According to r2SCAN meta-GGA, F trapped at a vacancy of Nb in NbAl3 [I4/mmm] (remark: not checked against measurements) has a log₁₀(N$_{vac}$/N$_{host}$) for a trapped F fraction of 0.5 at T = 100 °C of -33.4, a log₁₀(N$_{vac}$/N$_{host}$) for a trapped F fraction of 0.5 at T = 400 °C of -19.0 and a log₁₀(N$_{vac}$/N$_{host}$) for a trapped F fraction of 0.5 at T = 800 °C of -12.3.
According to PBEsol on rescaled r2SCAN geometries, fluorine trapped by the silicon vacancy in TiSi$_{2}$ [Cmcm, no. 63] (lowest-energy Si site) (remark: not checked against measurements) has a log₁₀(N$_{vac}$/N$_{host}$) for a trapped F fraction of 0.5 at T = 100 °C of -34.4, a log₁₀(N$_{vac}$/N$_{host}$) for a trapped F fraction of 0.5 at T = 400 °C of -19.3 and a log₁₀(N$_{vac}$/N$_{host}$) for a trapped F fraction of 0.5 at T = 800 °C of -12.3.
At the r2SCAN+rVV10 on rescaled r2SCAN geometries level, F trapped at a vacancy of Ta in TaN [P-6m2] (remark: not checked against measurements) shows a log₁₀(N$_{vac}$/N$_{host}$) for a trapped F fraction of 0.5 at T = 100 °C of -48.4, a log₁₀(N$_{vac}$/N$_{host}$) for a trapped F fraction of 0.5 at T = 400 °C of -27.3 and a log₁₀(N$_{vac}$/N$_{host}$) for a trapped F fraction of 0.5 at T = 800 °C of -17.5.
According to r2SCAN meta-GGA, fluorine trapped by the silicon vacancy in Ni$_{3}$Si [Pm-3m, no. 221] (remark: not checked against measurements; it has a very soft mode at the vacancy, so its vibrations are rough) has a log₁₀(N$_{vac}$/N$_{host}$) for a trapped F fraction of 0.5 at T = 100 °C of -41.8, a log₁₀(N$_{vac}$/N$_{host}$) for a trapped F fraction of 0.5 at T = 400 °C of -24.1 and a log₁₀(N$_{vac}$/N$_{host}$) for a trapped F fraction of 0.5 at T = 800 °C of -15.9.
At the r2SCAN+rVV10 on rescaled r2SCAN geometries level, fluorine trapped by the platinum vacancy in Al$_{2}$Pt [Fm-3m, no. 225] (remark: not checked against measurements; a lower, broken-up form of the interstitial isn't counted) shows a log₁₀(N$_{vac}$/N$_{host}$) for a trapped F fraction of 0.5 at T = 100 °C of -32.7, a log₁₀(N$_{vac}$/N$_{host}$) for a trapped F fraction of 0.5 at T = 400 °C of -18.3 and a log₁₀(N$_{vac}$/N$_{host}$) for a trapped F fraction of 0.5 at T = 800 °C of -11.7.
At the RPBE on rescaled r2SCAN geometries level, vacancy-trapped fluorine in W [Pm-3n, no. 223] (lowest-energy W site) (remark: not checked against measurements) shows a log₁₀(N$_{vac}$/N$_{host}$) for a trapped F fraction of 0.5 at T = 100 °C of -45.8, a log₁₀(N$_{vac}$/N$_{host}$) for a trapped F fraction of 0.5 at T = 400 °C of -25.6 and a log₁₀(N$_{vac}$/N$_{host}$) for a trapped F fraction of 0.5 at T = 800 °C of -16.2.
According to RPBE on rescaled r2SCAN geometries, fluorine trapped by the aluminum vacancy in Al$_{3}$Ru$_{2}$ [I4/mmm, no. 139] (lowest-energy Al site) (remark: not checked against measurements) has a log₁₀(N$_{vac}$/N$_{host}$) for a trapped F fraction of 0.5 at T = 100 °C of -22.9, a log₁₀(N$_{vac}$/N$_{host}$) for a trapped F fraction of 0.5 at T = 400 °C of -12.9 and a log₁₀(N$_{vac}$/N$_{host}$) for a trapped F fraction of 0.5 at T = 800 °C of -8.3.
At the RPBE on rescaled r2SCAN geometries level, fluorine trapped by the aluminum vacancy in AlTiN$_{2}$ [I4$_{1}$/amd, no. 141] (remark: not checked against measurements; the lone vacancy reconstructs, with one Ti atom moved from its own site to a site of Al) shows a log₁₀(N$_{vac}$/N$_{host}$) for a trapped F fraction of 0.5 at T = 100 °C of -13.3, a log₁₀(N$_{vac}$/N$_{host}$) for a trapped F fraction of 0.5 at T = 400 °C of -7.5 and a log₁₀(N$_{vac}$/N$_{host}$) for a trapped F fraction of 0.5 at T = 800 °C of -4.7.